Calculated properties

MgS₂C₂O₆F₆ in R3̄, free-standing 2D crystal, 1 layer by r²SCAN+D3(BJ) (remark: doubtful) => reciprocal of the direction-averaged inverse hole effective mass 6.074 m₀
ThNAt in P4/nmm, free-standing 2D crystal, 2 layers by rVV10 => reciprocal of the direction-averaged inverse hole effective mass 0.351 m₀
SnGe₄C₂Si in I4̄ by r²SCAN => reciprocal of the direction-averaged inverse hole effective mass 0.513 m₀, median optical transition energy 3.809 eV, ΔH_mix relative to SnGe₆Si (I4̄) and SnC₆Si (I4̄) 199.1 meV/atom
NaAgAl₂Se₄ in I4̄ by GGA-PBEsol => reciprocal of the direction-averaged inverse hole effective mass 1.416 m₀, Hill-averaged shear modulus G_H 12.32 GPa, Hill Young's modulus E_H 33.97 GPa, maximum zone-centre phonon frequency ω_max of the modelled cell 363.2 1/cm, Poisson's ratio (Voigt–Reuss–Hill average) 0.379, isotropic aggregate V_P 3.905 km/s
Cs2ThI6 in Fm-3m by HSE (remark: doubtful) => reciprocal of the direction-averaged inverse hole effective mass 1.111 m₀
SrBi₂HfS₅O in P1 by GGA-PBEsol => reciprocal of the direction-averaged inverse hole effective mass 0.741 m₀, ΔH_mix relative to SrBi₂HfO₆ (R3) and SrBi₂HfS₆ (R3) -6.899 meV/atom
ZrSSe in P2/m by vdW-DF => reciprocal of the direction-averaged inverse hole effective mass 0.286 m₀
WSSe in Pnma by rev-vdW-DF2 => reciprocal of the direction-averaged inverse hole effective mass 0.772 m₀